* ScNiSb(110) (F-43m) deposited on LaGaO3(001) (Pnma): r2SCAN+rVV10 with HSE06 band edges band offset VBM(film) − VBM(substrate) 3.88 eV, band offset CBM(film) − CBM(substrate) -1.27 eV